According to r2SCAN molecular dynamics, the recoil ejection of As from the surface of adsorbate-free GaAs(110) (outward normal impulse on an outermost arsenic atom bound to the surface via 3 gallium neighbors, recoil energy 7.916 eV, one trajectory in a 1.35 nm² simulation cell at 0 K) has a magnetic moment within the As's atomic spheres (at 152.2 fs) of 1.18 μB and a magnetic moment within the As's atomic spheres (at 206.05 fs) of 1.25 μB.